Calculated properties

According to r²SCAN+D4, V₄O₉ (C2/m) has a formation energy from the elements of -2.56 eV/atom. According to r2SCAN, AlNiCo₃Si₃ (101̄1) (R3) has a r2SCAN energy change on adsorption of CH₄ without dissociation of -0.13 eV. According to r2SCAN, MnMgSi (001) (P4/nmm) has a r2SCAN energy change on adsorption of NH₃ without dissociation of -1.01 eV. According to r2SCAN, VHgAgO₄ (P2₁/c) has a magnetization M of 0.00 μ_B/atom. At the a fit to the RPA's screening (on r²SCAN's bands) level, TaMg₂La₂Sr₂SbO₁₂ (P2₁) shows an inverse screening length μ of 1.42 Å⁻¹. At the r²SCAN+rVV10 level, NiTh2N3 (Immm) shows a formation energy from the elements of -1.51 eV/atom. At the PBEsol level, Pt₁₂Th (I4/mmm) shows a compression modulus of 240 GPa. According to r²SCAN+rVV10, ScHo₃Li₄Te₈ (R3̄m) (remark: 4f moments left out) has a magnetization M of 0.00 μ_B/atom.